Simulation summary

With r2SCAN, we obtain for tungsten silicide (space group I4/mmm, #139) (C11b-type structure, fully relaxed shear deformation in the (110)[1-11] system) an interatomic distance of the most elongated W-Si neighbor pair at 17.5% applied shear strain of 2.825 Å, an interatomic distance of the most elongated W-Si neighbor pair at 21% applied shear strain of 2.887 Å, an interatomic distance of the most elongated W-Si neighbor pair at 24.5% applied shear strain of 2.954 Å and an interatomic distance of the most elongated W-Si neighbor pair at 28% applied shear strain of 3.027 Å.